Simulation summary

orthorhombic TiHf2NbC4 in Pmm2, #25 / r2SCAN / λ 0.452 / electron MFP at 300 K 7.685 nm
cubic Mg2ScAu in F-43m, #216 / r2SCAN / λ 0.218 / electron MFP at 300 K 9.442 nm
monoclinic TiMoGe4 in C2/m, #12 / PBEsol / λ 0.269 / electron MFP at 300 K 10.27 nm
Sr2AlAu in Amm2 / r2SCAN / λ 0.440 / electron MFP at 300 K 5.487 nm
orthorhombic Zr4CN3 in Cmmm, #65 / PBEsol / λ 0.532 / electron MFP at 300 K 7.483 nm
orthorhombic W3NbC2N2 in Pmm2, #25 / r2SCAN / λ 0.467 / electron MFP at 300 K 7.412 nm
orthorhombic TaZr2MoP4 in Pmm2, #25 / r2SCAN (remark: doubtful) / λ 0.441 / electron MFP at 300 K 2.937 nm
monoclinic HfW2MoSi4 in Pm, #6 / r2SCAN / λ 0.538 / electron MFP at 300 K 3.689 nm